DFT results

| Formula | Symmetry | measured | Functional | Remark | Result |
|---|---|---|---|---|---|
| rhombohedral Cd5SSe2Te2 | R3m | - | PET-OMAD-S+D3(BJ) (machine-learned potential) | - | single-crystal elastic constant C44 10.52 GPa; Poisson's ratio from the Hill-averaged bulk and shear moduli 0.382; isotropic aggregate V_P 3.459 km/s; isotropic aggregate V_S 1.513 km/s; θ_D^el 166.1 K |
| tetragonal Al3CuIrNi | P4mm | - | SevenNet-0 (machine-learned potential) | doubtful: it relaxed to a cell whose proportions differ from the given one's by over 8% | single-crystal elastic constant C44 34.14 GPa; Poisson's ratio from the Hill-averaged bulk and shear moduli 0.424 |
| rhombohedral AlGaIn2O6 | R3 | - | GGA-PBEsol | - | single-crystal elastic constant C44 77.07 GPa; maximum phonon frequency at Γ (simulation cell) 652.4 cm⁻¹; mixing enthalpy with respect to R3 In3GaO6 and R3 Al3GaO6 21.57 meV atom⁻¹; Poisson's ratio from the Hill-averaged bulk and shear moduli 0.291; isotropic aggregate V_P 6.682 km/s; isotropic aggregate V_S 3.627 km/s |
| TlBiF4 | P-421m | - | SevenNet-0 (machine-learned potential) | - | single-crystal elastic constant C44 4.15 GPa; Poisson's ratio from the Hill-averaged bulk and shear moduli 0.384; isotropic aggregate V_P 2.671 km/s; isotropic aggregate V_S 1.159 km/s; θ_D^el 137.4 K |
| FeNi2 | I4/mmm | - | MACE-MPA-0 (machine-learned potential) | - | single-crystal elastic constant C44 116.8 GPa |
| rhombohedral Al2C3Zr5 | R-3m | - | PET-OMAD-S (machine-learned potential) | - | single-crystal elastic constant C44 83.64 GPa; Poisson's ratio from the Hill-averaged bulk and shear moduli 0.226 |
| lonsdaleite (carbon) | - | C (diamond, Fd-3m): Poisson's ratio = 0.07 (298 K), longitudinal speed of sound = 17.5 km/s, transverse speed of sound = 12300 m/s, Debye temperature = 2200 K (single crystal, calorimetric) | r²SCAN | - | single-crystal elastic constant C44 486.1 GPa; Poisson's ratio from the Hill-averaged bulk and shear moduli 0.064; isotropic aggregate V_P 18.39 km/s; isotropic aggregate V_S 12.55 km/s; θ_D^el 2283 K |
| MgZnSnSiO6 | R3 | - | MACE-MPA-0 (machine-learned potential) | - | single-crystal elastic constant C44 23.49 GPa; maximum phonon frequency at Γ (simulation cell) 666.6 cm⁻¹; mixing enthalpy with respect to R3 MgZnSn2O6 and R3 MgZnSi2O6 38.52 meV atom⁻¹; Poisson's ratio from the Hill-averaged bulk and shear moduli 0.297; isotropic aggregate V_P 5.671 km/s; isotropic aggregate V_S 3.045 km/s |